Calculated properties

LDA gives layered hexagonal (held flat) Al0.75Sc0.25N with Zr on 6.25% of the cation sites and compensating vacancies on 2.08% of the cation sites (clamped to the wurtzite phase's (0001) plane at -3% biaxial strain, one quasi-random Al32Sc12Zr3N48 cell) (remark: not checked against measurements) a ΔE vs. wurtzite film of 346.7 meV per formula unit.